DFT results

When randomly placed Re atoms on Ni sites in NiAl (space group Pm-3m) (2.8 per 100 lattice sites, or 6% of the Ni sites) is calculated with GGA-PBEsol, the shortest Re–Re distance is 2.98 Å, the closest Re···Ni contact is 2.83 Å, the closest Re···Al contact is 2.49 Å, the shortest Ni–Ni distance is 2.77 Å, the closest Ni···Al contact is 2.42 Å and the shortest Al–Al distance is 2.77 Å.